Co$_{3}$IrSi$_{4}$ in #146 by DFT-PBEsol → average volume per atom 11.3 Å3/atom
ZnMgTl$_{2}$H$_{6}$ in #225, +1.6% biaxial strain in the (110) plane by PET-MAD-S 1.6 (machine-learned potential) → average volume per atom 12.6 Å3/atom
cadmium monosulfide in #186 by DFT-PBEsol → electron effective mass 0.11 m_0 [experiment: CdS (phase not stated): electron mass 0.2 m_e (isotropic)]
Cu$_{2}$NF in #115, at 5 GPa by WC → D(E) averaged from about 0.2 eV below to about 0.2 eV above E$_{F}$ 0.314 states/eV per atom, avg. Fermi velocity v$_{F}$ 3.588 10⁵ m/s
diindium trisulfide in #148 by DFT-PBEsol → calculated band gap 0.24 eV [experiment: In2S3 (β, I41/amd): band gap 2.1 eV (indirect)]
Pb2SnGe in P-4m2 by DFT-r2SCAN → D$_{calc}$ 7.134 g cm⁻³, mean distance to the closest neighbouring atom 2.810 angstrom, a-axis lattice constant 4.632 angstrom, c-axis length 6.570 angstrom, avg. NN distance at the Pb site (4 neighbors) 2.841 angstrom
Hg$_{2}$CdS$_{3}$ in #156 by MACE-MPA-0+D3(BJ) (machine-learned potential) → average volume per atom 25.8 Å3/atom
ordered MgS$_{0.5}$Se$_{0.5}$ in #160 by DFT (LDA) → E − E(P$\bar{4}$m2 ordering) 1.808 meV per atom